{"formula": "melt-quenched amorphous ZrO2-BaO-TiO2 (33 mol% BaO and 10 mol% TiO2, balance ZrO2)", "xc": "r2SCAN+rVV10", "remark": "a learned potential made the glass", "mass density ρm [g cm⁻³]": 5.137, "modulus of elasticity in tension [GPa]": 80.383, "average cation coordination number": 6.339, "mean nearest-neighbour bond distance [Å]": 2.349, "E_form [eV per atom]": -3.512}
{"formula": "melt-quenched amorphous In0.85W0.15O1.725", "xc": "r2SCAN+rVV10", "remark": "a learned potential made the glass", "mass density ρm [g cm⁻³]": 7.008, "modulus of elasticity in tension [GPa]": 101.361, "average cation coordination number": 5.673, "mean nearest-neighbour bond distance [Å]": 2.122, "E_form [eV per atom]": -1.894}
{"formula": "melt-quenched amorphous La0.6Hf0.4OxNy (N/(N+O) = 0.07)", "xc": "r2SCAN+rVV10", "remark": "a learned potential made the glass", "mass density ρm [g cm⁻³]": 7.421, "modulus of elasticity in tension [GPa]": 95.036, "average cation coordination number": 6.411, "mean nearest-neighbour bond distance [Å]": 2.342, "E_form [eV per atom]": -3.577}
{"formula": "melt-quenched amorphous SnO2-Al2O3-MgO (18.3 mol% Al2O3 and 15.4 mol% MgO, balance SnO2)", "xc": "r2SCAN+rVV10", "remark": "a learned potential made the glass", "mass density ρm [g cm⁻³]": 5.384, "modulus of elasticity in tension [GPa]": 133.768, "average cation coordination number": 5.369, "mean nearest-neighbour bond distance [Å]": 1.989, "E_form [eV per atom]": -2.278}
{"formula": "amorphous Ta69Si21Pb10 oxide", "xc": "r2SCAN+rVV10", "remark": "a learned potential made the glass", "dens. [g cm⁻³]": 6.55}
{"formula": "amorphous Co63Ti14Ta12Fe11", "xc": "DFT (r2SCAN)", "remark": "a learned potential made the glass; some cells are partly ordered", "dens. [g cm⁻³]": 9.53}
{"formula": "amorphous Sb2Te3", "xc": "r2SCAN+rVV10", "remark": "a learned potential made the glass", "dens. [g cm⁻³]": 5.85}
{"formula": "melt-quenched amorphous Ge33Se53Te14", "xc": "r2SCAN+rVV10", "remark": "a learned potential made the glass", "dens. [g cm⁻³]": 4.50}
{"formula": "melt-quenched amorphous Ge44S32Te24", "xc": "r2SCAN+rVV10", "remark": "a learned potential made the glass", "mass density ρm [g cm⁻³]": 4.397, "modulus of elasticity in tension [GPa]": 26.669, "mean number of nearest neighbours": 2.850, "mean nearest-neighbour bond distance [Å]": 2.472, "E_form [eV per atom]": -0.096}
{"formula": "melt-quenched amorphous Ta2O5-TiO2-Nb2O5 (40.9 mol% Ta2O5 and 5.1 mol% Nb2O5, balance TiO2)", "xc": "r2SCAN+rVV10", "remark": "a learned potential made the glass", "dens. [g cm⁻³]": 6.20}
{"formula": "amorphous As32Ge18Se50", "xc": "a learned potential", "ρ_mass [g cm⁻³]": 4.233, "number density of atoms [atoms/nm³]": 33.307, "mean number of nearest neighbours per atom": 2.696}
{"formula": "melt-quenched amorphous (Na2O)0.339(SiO2)0.661", "xc": "r2SCAN+rVV10", "remark": "a learned potential made the glass", "dens. [g cm⁻³]": 2.41}